First-principles data

Compound & Symmetry & System & Functional & Remark & IP [eV] \\
\hline
(0 0 1) orthorhombic GdO3V surface & - & film thickness 10.5 Å & DFT-HSE06 & not the ground state & 4.2 \\
monoclinic I2N2S & P21/c & freestanding sheet, layer number N = 1 & HSE06+D3(BJ) & - & 6.2 \\
monoclinic Hf3S6Se2Ti & Cm & freestanding sheet, layer number N = 1 & rev-vdW-DF2 & - & 6.1 \\
rhombohedral strontium uranium oxide (SrUO4) & R-3m & (11-20) facet, film thickness 5.8 Å & HISS & - & 6.0 \\
monoclinic cesium tin antimonide (CsSnSb) & C2/m & (1 1 0) facet, film thickness 8.4 Å & vdW-DF3-opt1 & - & 3.7 \\
(0 1 0) monoclinic AsAuTe4 surface & C2/m & film thickness 6.3 Å & HSE12s & doubtful: this k-mesh is coarse for a metal & 5.2 \\
rhombohedral strontium gold nitride (Sr2AuN) & R3m & (11-20) facet, film thickness 7.6 Å & vdW-DF3-opt2 & - & 2.4 \\
platinum sulfide (PtS2) & - & freestanding sheet & HSE12 & - & 7.2 \\
(1 0 0) orthorhombic FeLuO3 surface & Pnma & film thickness 11.0 Å & DFT-HSE06 & - & 6.0 \\
trigonal zirconium tin selenide (ZrSn2Se6) & P-31m & freestanding sheet, 2-layer stack & DFT (LDA) & - & 6.3 \\
(0 1 0) orthorhombic Al2As4In3Sb surface & Imm2 & film thickness 8.5 Å & HISS & - & 5.3 \\
rhombohedral ordered GaSe0.5S0.5 & R3m & freestanding sheet, layer number N = 1 & HSE06@PBE & doubtful & 6.4 \\
rhodium aluminum chloride (RhAlCl6) & - & freestanding sheet & DFT-HSE06 & - & 8.1 \\
GeO & - & substitutional Al impurity at the Ge site in a sheet, dopant: Al, 25% & DFT-PBEsol & doubtful & 3.8 \\
Ag2CdP2S6 & - & neutral antisite P on the Ag sublattice in a sheet, 33-atom simulation cell & r²SCAN+D4 & doubtful & 5.4 \\
AuInTe2 & Pccm & sheet, 2 layers & TASK & - & 5.7 \\